DFT results

Q: What does CCSD(T)//ωB97X-D3(BJ) give for gaseous ZnF2 (name: zinc difluoride) (remark: not checked against measurements)?
A: The IE_ad is 13.95 eV, the EA_v is 0.30 eV, the adiabatic EA is 0.83 eV and the vertical electron detachment energy of the anion is 2.11 eV.

Q: What does ωB97M-V//ωB97X-D3(BJ) give for gaseous SnH2(SMe) (name: dihydrido(methanethiolato)tin) (remark: not checked against measurements)?
A: The IE_ad is 7.01 eV.

Task: estimate the B2GP-PLYP-D3(BJ)//ωB97X-D3(BJ) result for gaseous ReO2(NMe2) (name: (dimethylamido)dioxorhenium) (remark: not checked against measurements).
Answer: IE_ad 8.34 eV, EA_v 0.39 eV, adiabatic EA 1.13 eV and vertical electron detachment energy of the anion 2.30 eV

Q: What does r2SCAN-D4//ωB97X-D3(BJ) give for gaseous CrOCl (name: chlorooxochromium) (remark: not checked against measurements; a ground state's spin is unsure)?
A: The IE_ad is 9.16 eV.

Q: What does r2SCAN-D4//ωB97X-D3(BJ) give for gaseous BCl2(NEtMe) (name: dichloro(ethylmethylamino)borane) (remark: not checked against measurements)?
A: The IE_ad is 8.70 eV.

Task: estimate the ωB97M-V//ωB97X-D3(BJ) result for gaseous AlMeCl (name: chloro(methyl)aluminium).
Answer: IE_ad 6.82 eV

Task: estimate the ωB97M-V//ωB97X-D3(BJ) result for gaseous CHFCFCF2 (remark: not checked against measurements).
Answer: IE_ad 7.88 eV

Q: What does PBE0-D3(BJ)//ωB97X-D3(BJ) give for gaseous Ru(CO)(NH3) (name: ammine(carbonyl)ruthenium) (remark: not checked against measurements; a ground state's spin is unsure)?
A: The IE_ad is 6.60 eV.

Task: estimate the r2SCAN-D4//ωB97X-D3(BJ) result for gaseous Se(NH2)(NEtMe) (name: amido(ethylmethylamido)selenium) (remark: not checked against measurements; the ion is at best metastable).
Answer: IE_ad 7.05 eV, electron affinity (adiabatic, anion in loosely held pieces) 0.16 eV and vertical detachment energy of the anion (weakly bound fragments) 2.12 eV

Q: What does B2GP-PLYP-D3(BJ)//ωB97X-D3(BJ) give for gaseous Ir(OH)2 (name: dihydroxoiridium) (remark: not checked against measurements; a ground state's spin is unsure)?
A: The IE_ad is 8.34 eV, the EA_v is 1.67 eV and the adiabatic EA is 1.99 eV.

Q: What does r2SCAN-D4//ωB97X-D3(BJ) give for gaseous Ru(MeCp) (name: (methylcyclopentadienyl)ruthenium) (remark: not checked against measurements)?
A: The IE_ad is 5.54 eV and the EA_v is 0.61 eV.

Q: What does PBE0-D3(BJ)//ωB97X-D3(BJ) give for gaseous ZrS (name: zirconium monosulfide) (remark: not checked against measurements; a ground state's spin is unsure)?
A: The IE_ad is 6.84 eV, the EA_v is 1.27 eV and the adiabatic EA is 1.35 eV.

Q: What does PBE0-D3(BJ)//ωB97X-D3(BJ) give for gaseous GaMe2(NEt2) (name: (diethylamido)dimethylgallium) (remark: not checked against measurements)?
A: The IE_ad is 7.10 eV.

Task: estimate the PBE0-D3(BJ)//ωB97X-D3(BJ) result for gaseous WFCl2 (name: dichlorofluorotungsten) (remark: not checked against measurements; a ground state's spin is unsure).
Answer: IE_ad 8.28 eV, adiabatic EA 1.46 eV and vertical electron detachment energy of the anion 2.44 eV

Q: What does PBE0-D3(BJ)//ωB97X-D3(BJ) give for gaseous AsCl2(NEtMe) (name: dichloro(ethylmethylamino)arsine) (remark: not checked against measurements; the ion is at best metastable)?
A: The IE_ad is 8.17 eV.

Q: What does ωB97M-V//ωB97X-D3(BJ) give for gaseous TiCl3(StBu) (name: (tert-butanethiolato)trichlorotitanium) (remark: not checked against measurements; the ion is at best metastable)?
A: The IE_ad is 8.96 eV.